Computed values

B20 PtAl in P2_13, Pt-site Mn (Mn_{Pt}), 3.12% Mn-doped by MS1 (remark: doubtful) => net spin magnetisation per cell 3.969 Bohr magnetons
WSTe, Te-site Bi (Bi_{Te}) in a sheet, site fraction 1/12 by PBEsol => net spin magnetisation per cell 0.990 Bohr magnetons, largest atomic spin magnetic moment 0.142 Bohr magnetons
Ba2YbTaO6 in I4/mmm, neutral Ba monovacancy (V_{Ba}), 30-atom simulation cell by PBEsol+SOC (remark: 4f moments left out) => net spin magnetisation per cell 1.991 Bohr magnetons, largest atomic spin magnetic moment 0.139 Bohr magnetons, maximum absolute m_orb over all atomic sites 0.008 Bohr magnetons
Nb4Co5Sb5 in I-4, neutral Sb monovacancy (V_{Sb}) (4-fold site), 28-atom simulation cell by r2SCAN+rVV10 => net spin magnetisation per cell 1 Bohr magnetons, largest atomic spin magnetic moment 0.257 Bohr magnetons